Calculated properties

formula & symmetry & case & method & remark & result \\
\hline
Sn3Mn4Ca4Ge & I4mm & - & PBEsol & not the ground state; without LO-TO splitting & highest-frequency Γ mode without LO–TO splitting 229 cm-1 \\
InNaLi2Cl6 & R3 & - & HSE06 & - & frequency of the lowest Γ-point optical mode (negative values denote imaginary frequencies) 77.91 cm-1 \\
CdMg2Se3 & Cc & - & r2SCAN & - & ΔH_f -1.23 eV/atom \\
AlCoTi & I4mm & -1% uniaxial strain along [001] & PBEsol & - & e-ph resistivity at 300 K (I ∥ ab) 45.51 uOhm cm; ρ_ph(300 K) along c 34.52 uOhm cm; electron-phonon mass enhancement parameter λ 0.492; electronic mean free path at T = 300 K 3.569 nm \\
CuBiO4 & Cmmm & +1% biaxial strain in the (001) plane & r2SCAN & - & frequency of the lowest Γ-point optical mode (negative values denote imaginary frequencies) 127.4 cm-1 \\
MgZnIn4O8 & R3m & - & r2SCAN+D3(BJ)-ATM & - & V/N 12.5 A^3/atom \\
InCu2Rh & I-4m2 & - & vdW-DF2 & - & average DOS within approximately ±0.2 eV of the Fermi level 0.383 states/eV per atom; avg. Fermi velocity v_F 6.999 10⁵ m/s \\
PbSi3C3Sn & Pm & -2% biaxial strain in the (001) plane & PBEsol & without LO-TO splitting & highest-frequency Γ mode without LO–TO splitting 856 cm-1 \\
Al8CuRhW2 & P312 & - & WC & - & average DOS within approximately ±0.4 eV of the Fermi level 0.510 states/eV per atom \\
CaIr2SiGe & I4mm & +1% biaxial strain in the (100) plane & r2SCAN & without LO-TO splitting & highest-frequency Γ mode without LO–TO splitting 395 cm-1 \\
HfGeO4 & I41/a & +2.4% biaxial strain in the (001) plane, other dimensions held & PBEsol & - & frequency of the lowest Γ-point optical mode (negative values denote imaginary frequencies) 129.0 cm-1; relative permittivity ε_r (electronic contribution, averaged over directions) 4.856; mean long-wavelength refractive index 2.204; birefringence n_∥ − n_⊥ relative to the optic axis -0.083 \\
PtBa2O4 & Cmmm & - & PBEsol & without LO-TO splitting & highest-frequency Γ mode without LO–TO splitting 518 cm-1 \\
AlPtZr & P-62m & - & HSE12s & - & average DOS within approximately ±0.2 eV of the Fermi level 0.228 states/eV per atom \\
HgCd2Te3 & Imm2 & - & r2SCAN & - & frequency of the lowest Γ-point optical mode (negative values denote imaginary frequencies) 24.90 cm-1; lattice thermal conductivity at 300 K, averaged over x, y and z 1.529 W/m·K; mean phonon thermal conductivity κ_ph at 300 K, excluding phonon-isotope scattering 1.535 W/m·K \\
La3KCs2Te3Se3 & P1 & - & PBEsol & - & static dielectric constant ε_0 14.0 \\
Cu3Ti & Pm-3m & - & TPSS & - & V/N 13.1 A^3/atom \\
ZrHfB4 & Pmmm & 1 + 1 superlattice & r2SCAN & - & V/N 10.1 A^3/atom \\
Fe2WZr & P4/mmm & - & EAM (force field) & without LO-TO splitting & highest-frequency Γ mode without LO–TO splitting 249 cm-1 \\
AuAg2MnS4 & I-42m & -0.5% biaxial strain in the (001) plane & HSE06 & without LO-TO splitting & highest-frequency Γ mode without LO–TO splitting 325 cm-1 \\
Sn2Ge3 & C2/m & - & PBEsol & - & average DOS within approximately ±0.4 eV of the Fermi level 0.078 states/eV per atom; max. Γ phonon freq. (computed cell) 264.5 cm-1 \\
Al2GaP3 & Imm2 & - & DSH & - & calculated direct band gap 2.745 eV \\
Mg5Se2Te3 & R3m & - & MS1 & - & V/N 31.0 A^3/atom \\
Ta3Nb4 & I4/mmm & -0.8% biaxial strain in the (001) plane & r2SCAN & - & lattice strain perpendicular to the (001) planes 1.009 % \\
AlInBP3 & Cm & - & r2SCAN0 & - & calculated VBM–CBM gap 2.09 eV \\